r2SCAN+rVV10 predicts that AlN, layered hexagonal, buckling suppressed by constraint, Sb dopant on 4.17% of cation sites (cell and ions relaxed to zero stress, single Al46Sb2N48 SQS cell) has an average volume per cation of 19.99 Å^3 and a c/a axial ratio of 1.263.

HSE06 ΔSCF predicts that a Si atom (bonded to 3 N at 1.75 to 1.79 Å and 1 Si at 2.43 Å; 1.5 Å from the defect's centre; 0.5 Å into the amorphous Si3N4 from the interface) at an O vacancy (charge 0; 0.3 Å into the amorphous Si3N4 from the interface) in a stack of SiO2 with an underlying Si3N4 layer (remark: atoms' shifts narrowly missed their lab check; one small model of the interface; the frozen core made Si's shifts 12% too large in test molecules) has a Si 2p BE shift (reference: mean peak position inside the amorphous Si3N4, defect absent) of 0.04 eV.

r2SCAN on HSE06 geometries gives a missing O atom paired with an Al-on-Hf substitution in ferroelectric orthorhombic HfO2 (charge 0, spin 1/2, on the O site with 4 Hf at a mean 2.18 Å, about C1 symmetry, nucleus: O with 3 Hf at 2.04 to 2.15 Å, 5.09 Å from the atom with the most spin) (remark: the electron may be partly the host's own; in a test radical the isotropic part was over 25% off the all-electron value) a ¹⁷O isotropic hyperfine coupling constant of -10.8 MHz and an axial component of the ¹⁷O hyperfine tensor, (A∥ − A_iso)/2 of -1.91 MHz.

HSE06 predicts that an Ir-on-Zn substitution in ZnO (net spin moment: 1 μB for charge +2, 2 μB for charge +1) (remark: such energies were too low in their lab check) has a vertical optical transition energy for electron ionization at q = +1 of 2.07 eV and a photon energy of vertical emission on hole capture at charge +1, if radiative of 0.47 eV.

LDA on r2SCAN+rVV10 geometries gives a short-circuited TiN(111)/ZrO2(001)/TiN(111) capacitor with a polar Pca2_1 film and Ti-terminated electrodes (8 cation planes thick, rock-salt TiN strained to fit the film, abrupt single-domain model, polarization counted from cubic fluorite, with 1 O added for each outermost cation at its top interface, at the top electrode) (remark: the same calculation in r2SCAN+rVV10 missed its lab check; includes any change in the interface's bonding) a change in electron Schottky barrier height on polarization reversal (P away from minus toward the electrode) of 0.12 eV.

PBEsol ΔSCF on r2SCAN+rVV10 geometries predicts that an F atom (in C4F4; bonded to C; one of 2 alike) of reacted hexafluorobutadiene (split into C4F4 (on Mo) and 2 × F (on Mo)) on clean Mo(110) (coverage 0.89 × 10¹⁴ cm⁻²) (remark: not checked against measurements; other products may be lower) has a core-level F 1s binding-energy shift (relative to F bonded to C in gaseous C4F6, a weighted mean over 6 such atoms, after adding the adsorbate-free surface's work function) of -3.39 eV.

r2SCAN+rVV10 predicts that one Se atom on free-standing monolayer 1H-WS2 with two S vacancies, one in each face and as close as they can be (at the transition state for passing through) (remark: bonds of the sheet break open) has a total magnetization of 2 Bohr magnetons.

RPBE//r2SCAN+rVV10 gives the reaction H2(g) → H* + H* (dissociative adsorption) at the two atoms of one dimer (bare As and bare As) on clean AlAs(001)-c(4×4)β surface (central dimer of the block, 1.28 nm² surface cell) (remark: r2SCAN+rVV10 missed its lab check on barriers; other bonds change too) a reverse barrier of 0.82 eV.

HSE06 on r2SCAN geometries predicts that a Zn atom (bonded to 4 O at 1.87 to 1.99 Å) in a-GaZnO (Ga:Zn = 1:1) (defect-free, melt-quenched sample 6) (remark: such values missed their lab check; a learned potential made the glass) has a QCC C_Q for Zn-67 of -17.0 MHz.

optB88-vdW//rev-vdW-DF2 gives the reaction Ru(cymene)(tmm)* + O* → Ru(cymene)* + CH2C(CH2)CH2O* on Ru(0001) precovered with 5.0 O per nm² (1.59 nm² cell, cymene: p-cymene, tmm: trimethylenemethane) (remark: the same calculation in rev-vdW-DF2 missed its lab check on clean surfaces' barriers; a lower minimum lies just before the saddle; DFT didn't follow the whole path) an activation barrier from reactants adsorbed at infinite separation of 0.03 eV.

HSE06 on r2SCAN geometries gives an O atom (bonded to 1 In, 2 Ga and 1 Zn; 2.68 Å from the defect) at an O vacancy holding one H (charge +1; as H on metal; the missing O was bonded to 2 Ga; nearest metals Ga at 1.8 Å, Ga at 2.4 Å, Zn at 2.7 Å, Ga at 2.9 Å and Zn at 3.0 Å) in amorphous oxide with a metal composition of In:Ga:Zn = 1:4:1 (remark: such values missed their lab check; a learned potential made the glass) a ¹⁷O C_Q of -2.66 MHz.

DD-r2SCAN + one-dimensional multiphonon theory with HSE06 coupling gives H in an interstitial position in Cu2O in Pn-3m, No. 224 (μ_tot(q = 0) = 1 μB, μ_tot(q = -1) = 0 μB, q = 0 in a metastable atomic configuration) (remark: one vibration describes it poorly; from an extrapolated curve; other routes probably dominate; such values missed their lab check badly, and real capture can be far faster) a hole trapping cross-section at 300 K, direct multiphonon mechanism, trap charge -1 before capture of 7.3e-22 cm².

harmonic transition-state theory on r2SCAN+rVV10//rev-vdW-DF2 predicts that the elementary step CH3NHCH2CH2N(CH3)CH3* + * → CH3N(CH3)CH2CH2NCH3* + H* on NiAl(100) with Al termination (remark: the same calculation in rev-vdW-DF2 missed its lab check on barriers) has a log10(k_f/s⁻¹) at 200 °C of 7.3, a log10(k_f/s⁻¹) at 300 °C of 8.5, a log10(k_f/s⁻¹) at 400 °C of 9.3, a log10 of the site-normalized backward rate constant in s⁻¹ at unit coverages, 300 °C of 0.0 and a log10 of the reaction probability per gas-surface collision at 300 °C of 0.0.

DD-RSH-CAM predicts that a Na-on-Ga substitution in Ga3AlP4 in P-43m, No. 215 (chemically ordered alloy) has an E_ZPL (electron capture, initial charge -1) of 1.51 eV, a d_FC (electron capture, initial charge state -1) of 0.34 eV, an average phonon energy ⟨ħω⟩ for electron trapping at a defect of charge -1 of 30 meV, a lower bound on the HR factor for electron capture at charge -1 of 11.5, a classical nonradiative multiphonon (NMP) barrier for electron capture in charge state -1 of 0.98 eV and a PL peak position for radiative electron capture by the -1 charge state of 1.16 eV.

harmonic transition-state theory on optB88-vdW//rev-vdW-DF2 gives the reaction RhCl(CO)2* → RhCl(CO)* + CO* on Si-terminated MnP-type RhSi(011) (axes b < a < c) precovered with 12.6 H per nm² (lateral cell area: 1.58 nm²) (remark: the same calculation in rev-vdW-DF2 missed its lab check on clean surfaces' barriers; the barrier may be too high, as the path starts above the reactants' lowest state; the saddle has no imaginary mode on a rigid slab; the layer rearranges into a higher form than its reference, and a lower one may exist; may be too fast, as any rise to the separated fragments isn't counted) a log10(reaction probability per collision from the gas) at 300 °C, site blocking by the layer ignored of 0.0.

HSE06 gives a Zn-on-Al substitution paired with a Hf-on-Al substitution in alpha-Al2O3 in R-3c, No. 167 (charge -1, spin 1/2, about C1 symmetry, nucleus: Hf with 6 O at 1.96 to 2.20 Å, part of the defect and with the most spin) a Voronoi spin population of the atom of 0.653 electrons, a site-projected net spin of s character (PAW sphere) of 0.003 electrons, a spin-up minus spin-down p occupation in the atom's PAW sphere of 0.005 electrons and a d-orbital spin population in the atom's PAW sphere of 0.629 electrons.

PBE0-D3(BJ) on r2SCAN+rVV10 geometries gives the reaction In-O + H2S → In-SH + H-O of one molecule with one In-O bond in non-crystalline In2O3 (a single typical 2.15 Å bond between the attacked In (bound to 6 O) and the leaving O (bound to 3 In, angles to the bond 90° and 119°)) (remark: a learned potential made the glass; the molecule falls apart with no barrier) a calculated cell bandgap at the Γ point after the reaction of 2.83 eV.

harmonic transition-state theory on RPBE//rev-vdW-DF2 predicts that the reaction Rh(EtCp)(CO)2* → Rh(cyclo[C(CHCH3)CHCHCHCH])(CO)2* + H* on Rh(111) precovered with 7.6 CO per nm² (lateral cell area: 1.57 nm²) (remark: may be too fast, as any rise to the separated fragments isn't counted) has a log10(k_f/s⁻¹) at 200 °C of -4.1, a log10(k_f/s⁻¹) at 300 °C of -1.3 and a log10(k_f/s⁻¹) at 400 °C of 0.7.

HSE06-D3(BJ)//r2SCAN+rVV10 gives the etch step (*O)SiF3 + HCl(g) → *OH + SiClF3(g) (HCl breaking the last Si-O back bond; once the site has reacted with 2 HF) on a-SiO2 with 4.1 F atoms/nm² (surface Si with pre-reaction bonds to F of 1.56, 1.57 and 1.57 Å and to O of 1.60 Å, of which the 1.60 Å one breaks, lateral cell area 1.45 nm²) (remark: r2SCAN+rVV10 missed its lab check on barriers; one patch of a glass that a learned potential made; one site of one small amorphous model; the surface is metastable, as it has a lower form) an intrinsic activation barrier (referenced to the adsorbed reactants) of 1.47 eV, a TS energy relative to isolated reactants of 1.25 eV, a reverse barrier height measured from the adsorbed product state of 1.13 eV and an overall activation energy (maximum energy rise from any state to any later state, desorption included) of 1.47 eV.

r2SCAN predicts that an O atom (bonded to 2 In and 1 Ga; 3.90 Å from the defect) at an O vacancy with one H 3.9 Å away (charge -1; as H on metal; the missing O was bonded to 2 Ga and 1 Zn; the metals nearest to the vacant site are Ga at 1.3 Å, Ga at 2.1 Å, In at 2.1 Å, Ga at 3.3 Å and Ga at 3.4 Å) in amorphous oxide with a metal composition of In:Ga:Zn = 1:2:1 (remark: such values missed their lab check; a learned potential made the glass; metals trap two of the electrons, and in HSE06 such forms are almost never as stable as charge +1) has a ¹⁷O C_Q of 5.41 MHz and a quadrupolar asymmetry parameter η_Q of 0.52.

r2SCAN gives Cu substituting for In at the P core of a 90° Shockley partial in InP in F-43m, No. 216 (Burgers vector 1/6⟨112⟩, line along ⟨110⟩, glide plane (111), core structure: glide set, with the double-period reconstruction, one defect per 16.7 Å of line) (remark: this method missed its lab check in Si; includes the potential of a charged line, which depends on the cell) a binding energy to the dislocation in charge state -2 (positive = attractive) of 0.88 eV.

BEEF-vdW on rev-vdW-DF2 geometries predicts that an ordered monolayer of the amine C18H39N (R-NH2 → RNH2*, R = octadecyl) on bare rutile GeO2(110) (4.2 molecules per nm², 3 per cell) (remark: not checked against measurements; sensitive to the slab's thickness; not every molecule is bonded to the surface) has a ΔE_rxn per molecule (vs uncoated surface + gas, negative if favourable) of -2.25 eV.

LAK on r2SCAN geometries gives an O atom (bonded to 1 In and 3 Ga; to 1 In and 2 Ga without the defect; 2.74 Å from the defect) at an O vacancy (charge +2; the missing O was bonded to 3 Ga; nearest metals Ga at 1.9 Å, Ga at 2.2 Å, Ga at 2.6 Å, In at 2.8 Å and Ga at 3.1 Å) in amorphous In-Ga oxide (In:Ga = 1:2) (remark: such values missed their lab check; a learned potential made the glass; includes a lasting rearrangement of the glass) a ¹⁷O C_Q of 2.99 MHz.

r2SCAN ΔSCF gives Mg on B's site next to interstitial H in BN in F-43m (charge -2, atom: B with 1 H at 1.16 Å and 3 N at 1.52 to 1.58 Å, 1.2 Å from the defect) (remark: such values missed their lab check, which had only other elements) a binding-energy shift of the B 1s photoemission peak from its position in the defect-free material of -2.52 eV, an initial-state contribution to the B 1s core-level shift relative to the perfect crystal of -2.24 eV and a final-state term of the B 1s CLS (referenced to the defect-free bulk) of -0.28 eV.

HSEsol predicts that a beryllium divacancy in wurtzite BeO in P63mc, No. 186 (minimum-energy configuration at every charge state) (remark: the spin is unsure; not checked against measurements) has a (0/−) charge transition level above the VBM of 1.96 eV, a pressure coefficient of ε(0/-1) − E_V of 2 meV/GPa and a pressure coefficient of the energy separation from the (0/-1) level up to the CBM of 47 meV/GPa.

HSE06 gives a Co-on-Ti substitution in rutile TiO2 (charge +2, spin 3/2, about Cs symmetry, nucleus: O with 3 Ti at 1.87 to 2.14 Å, 2.72 Å from the atom with the most spin) (remark: a lower, rearranged state exists) a ¹⁷O A-tensor eigenvalue of smallest magnitude of -0.40 MHz, a ¹⁷O principal hyperfine coupling constant (middle by magnitude) of -4.41 MHz, a ¹⁷O HFC principal value A_ii (greatest in magnitude) of -6.12 MHz and a core correction A_1c to the ¹⁷O Fermi-contact hyperfine coupling of 2.51 MHz.

DD-PBE0 on HSE06 geometries predicts that F in an interstitial position paired with a Mn-on-Ga substitution in GaN (charge 0, spin 3/2, about Cs symmetry, nucleus: Ga with 4 N at 1.94 to 1.98 Å, 3.22 Å from the atom with the most spin, mean of 2 alike) (remark: the isotropic part lacks core polarization) has a ⁶⁹Ga isotropic hyperfine coupling of 19.3 MHz and a dipolar hyperfine coupling T(⁶⁹Ga) (A∥ = A_iso + 2T) of 1.22 MHz.

r2SCAN+rVV10 gives an isolated slab with 8 metal-atom layers built from bulk P21/c Hf0.5Zr0.5O2 in the (011) orientation (Hf planes alternating with Zr planes, NH3 coverage: 3 per 38 Å² cell on each face) (remark: not checked against measurements) an E_surf (mean of both faces, relative to the crystal and free NH3 at 0 K) of 0.33 J/m^2, a relative energy (references: bulk monoclinic P21/c and free NH3, 0 K) of 97.2 meV per cation and a ΔE per adsorbed NH3 with respect to the clean film (negative when adsorption is favored) of -1.218 eV.

HSE06 gives Cu on Ga's site with added H near the interface of amorphous SiO2 on amorphous InGaZnO4 (2.8 Å into the amorphous InGaZnO4 from interface 1) (remark: one site in one model; a broken-symmetry spin state; not checked against measurements) an E_b(H) referenced to H interstitial 6.0 Å inside a-InGaZnO4, bound > 0, E_F = E_V of a-InGaZnO4 of -0.36 eV.

PBEsol predicts that wurtzite Zn0.67Mg0.33O:Al with 4.17% cation-site substitution and 2.08% of cation sites vacant for charge compensation (zero pressure, single Zn29Mg16Al2O48 SQS realization, uniform (no nucleation or domain walls) switching through the layered hexagonal structure) has a half of the polarisation reversal 2P_s along the c-axis of 82.0 μC/cm2.

rev-vdW-DF2 gives an adlayer of CH3C on Al/Cu-terminated θ-CuAl2(101) (1.41 nm² cell) (remark: the surface itself rearranges; at best metastable in rev-vdW-DF2) a Φ at 7.1 adsorbates per nm² of 3.99 eV and a Bader net charge per adsorbed species (mean) at 7.1/nm² of -1.73 e.

PBEsol gives the band of the bend of CH bonded to two C (mixed with the skeletal bend at C bonded to two C and Si; the 8th highest in wavenumber of 9 such; one mode per cell) at the reacting site after the step Si-H* + SiPh(OMe)3 → Si-SiPh(OMe)2* + MeOH on H/Si(100)-(2×1) at 1 ML coverage (one H on each dimerized Si) (A_cell = 1.2 nm²) (remark: not checked against measurements; the product may have lower forms; rough, from few k-points) a sum of the two in-plane components of the infrared intensity per cell of 3.1 km/mol.